DFT results

Crystal, Space group, Case, Method, Remark, Result
Pd20Au3Ge6, Fm-3m, -, DFT-r2SCAN, with spin-orbit coupling, energy relative to competing phases 71 meV/atom
MgVO3, Cmcm, -, DFT-r2SCAN, the magnetic order is undecided, net spin moment 0.20 Bohr magnetons per atom
NaTl2ScF6, Fm-3m, (110) facet, DFT-r2SCAN, -, surface energy γ 0.36 J/m2
MnCo, Pm-3m, "double counting: fixed, bands: pbesol, kelvin: 600", PBEsol+DMFT at 600 K with a fixed double counting, -, share of the density of states projected onto magnetic ions at the poorer gap edge in dynamical mean-field theory (0 if there is no gap or a wide band sets it) 0.00 %
Cu2MnI4, I-42m, -, DFT-r2SCAN, -, shear modulus G 10 GPa; Young's modulus E 27 GPa
Ag2CdSnTe4, I-42m, -, r2SCAN+rVV10, -, E_f -0.23 eV atom⁻¹
Y3GaO6, Cmc21, -, DFT-r2SCAN, -, crystal density 5.42 g/cm³; energy relative to competing phases 1 meV/atom; cohesion energy 6.67 eV atom⁻¹
Ho5Ni19P12, P-62m, -, DFT-r2SCAN, -, V/N 12.8 Å³/atom